First-principles data

* tetragonal Cd5S3Te2 in I-4m2, tetragonal: DFT-LDA effective mass of electrons 0.06 m0